Compound	Space group	Functional	Site magnetic moment (max.) [μB]	Spontaneous magnetization [T]	Absolute spin polarisation at the Fermi level [%]	E(lowest non-FM order) − E(FM) [meV per magnetic atom]
NiO$_{6}$RuSr$_{2}$	I4/m, tetragonal	r²SCAN+U	1.72	0.39	100	23.8